We ran ωB97X-D3(BJ) on the saddle point for the gas-phase TiF4 + TiCl4 → TiClF3 + TiCl3F ligand-exchange reaction (singlet path, step 1 of 2) and found that its Ti-F distance (bond that the reaction forms) is 2.82 Å and its Ti-F Mayer bond order (bond that the reaction forms) is 0.06.
When the gas-phase Ti(C2H5)F3···Zn(C2H5)2 adduct formed prior to ligand exchange to Ti(C2H5)2F2 and Zn(C2H5)F (singlet) is calculated with ωB97X-D3(BJ), the Ti-F distance (bond that the reaction breaks) is 1.77 Å, the Ti-F Mayer bond order (bond that the reaction breaks) is 0.89, the Zn-C distance (bond that the reaction breaks) is 1.97 Å, the Zn-C Mayer bond order (bond that the reaction breaks) is 0.92, the Ti-C distance (bond that the reaction forms) is 3.12 Å and the Ti-C Mayer bond order (bond that the reaction forms) is 0.07.